Cu$_{3}$As (space group P6$_{3}$/mmc) by DFT (r2SCAN) → bulk modulus 134 GPa
Y$_{2}$MoTe$_{3}$O$_{12}$ (space group Pnma) by HSE06+D3 → calculated band gap 4.19 eV